Computed values

| Formula | Symmetry | System | lab value | Theory | Remark | CBM depth below vacuum [eV] |
|---|---|---|---|---|---|---|
| (100) rutile-type SiO2 surface | - | 14.7 Å film | SiO2 (amorphous): electron affinity 0.9 eV (300 K, approximate) | revPBE | - | 3.5 |
| (10-10) wurtzite BP surface | - | 11.0 Å film | - | AM05 | - | 4.3 |
| chalcopyrite BeSnAs2 | I-42d | (110) surface, 11.9 Å film | - | PBEsol+D3(BJ) | - | 4.6 |
| (001) monoclinic LiSbS2 surface | No. 15 | 5.5 Å film | - | PBE+D3(BJ) | - | 3.9 |
| (001) diamond cubic Si surface | - | 8.2 Å film, hydrogen-capped | - | PBE | - | 3.7 |
| 1T-SnS2 | - | isolated sheet, 2 layers | SnS2 (P-3m1): electron affinity 4.24 eV | r²SCAN+D3(BJ) | - | 5.2 |
| rhombohedral SnBiSbS4 | No. 160 | isolated sheet, 2 layers | - | rVV10 | doubtful | 5.4 |
| GaSb | - | thin (110)-oriented layer, about 9 Å thick | - | LDA | - | 4.3 |